{"formula": "211 MAX phase AlCNb₂", "xc": "vdW-DF-cx", "density of states N(E) averaged over approximately E_F ± 0.4 eV [states/eV per atom]": 0.372}
{"formula": "BaHIS", "sg": "P6₃mc, hexagonal", "xc": "PBE0", "theoretical width of the largest electronic gap close to E_F [eV]": 5.650, "theoretical E_LUMO − E_HOMO [eV]": 5.650}
{"formula": "MoS₂Se₂V", "sg": "P6̄m2, hexagonal", "case": "neutral vanadium-on-Mo antisite, supercell of 24 atoms", "xc": "r2SCAN+D3(BJ)", "density of states N(E) averaged over approximately E_F ± 0.4 eV [states/eV per atom]": 0.395, "spin polarization around the Fermi energy [%]": -27.40, "net μ_spin per cell [μB]": 4.493, "largest atomic spin magnetic moment [μB]": 1.040}
{"formula": "Sc-Ti-Fe-Bi compound Sc₃Ti₃FeBi₂", "sg": "P6̄2m, hexagonal", "xc": "PBEsol", "density of states N(E) averaged over approximately E_F ± 0.4 eV [states/eV per atom]": 1.080, "spin polarization around the Fermi energy [%]": 4.44, "largest atomic spin magnetic moment [μB]": 0.943, "spin-orbit-induced magnetic anisotropy energy (positive for an easy axis) [meV/atom]": -0.042, "K_MCA (> 0 for an easy axis) [MJ/m³]": -0.332, "M_orb for the most magnetic atomic species [μB]": 0.022}
{"formula": "HOScSe", "sg": "P2₁/m, monoclinic", "xc": "MACE-MPA-0+D3(BJ) (machine-learned potential)", "mean atomic volume [Å³/atom]": 14.0}
{"formula": "Mg-La-Pd-In compound MgLaPd₄In₂", "sg": "R3̄m, rhombohedral", "case": "Li incorporated on the Mg sublattice, substitution level 1/4", "xc": "PBEsol", "density of states N(E) averaged over approximately E_F ± 0.4 eV [states/eV per atom]": 0.497}
{"formula": "WTiMo₂Te₈ (tungsten titanium molybdenum telluride)", "sg": "P6̄m2, hexagonal", "case": "P incorporated on the Te sublattice (site 1 of 4), substitution level 1/24", "xc": "r2SCAN+rVV10", "density of states N(E) averaged over approximately E_F ± 0.4 eV [states/eV per atom]": 0.278}
{"formula": "Hf₃ZrN₄ (hafnium zirconium nitride)", "sg": "P6̄m2, hexagonal", "case": "neutral Hf vacancy (site 2 of 2), supercell of 32 atoms", "xc": "SCAN", "density of states N(E) averaged over approximately E_F ± 0.4 eV [states/eV per atom]": 0.245}
{"formula": "ClH₂La", "sg": "R3̄m, rhombohedral", "case": "nanosheet, layer number N = 1", "xc": "HISS", "theoretical smallest valence-to-conduction band gap at the same k-point [eV]": 3.972, "hole effective mass m_h* harmonically averaged over directions [m₀]": 0.279}
{"formula": "Ta₄Ga₂N (tantalum gallium nitride)", "sg": "Pbam, orthorhombic", "xc": "HSEsol+SOC", "theoretical bandgap [eV]": 0.00}
{"formula": "Cd₂HgTe₃ (cadmium mercury telluride)", "sg": "P4̄m2, tetragonal", "case": "neutral Te vacancy (site 2 of 3), pure-element reservoirs, 24-atom supercell", "xc": "BLYP", "remark": "doubtful: it includes the strain energy of another functional's geometry", "E_form [eV]": 0.61}
{"formula": "Zr₂TaC₂ (zirconium tantalum carbide)", "sg": "C2/c, monoclinic", "case": "neutral C vacancy, pure-element reservoirs, 30-atom supercell", "xc": "PBEsol", "E_form [eV]": 2.52}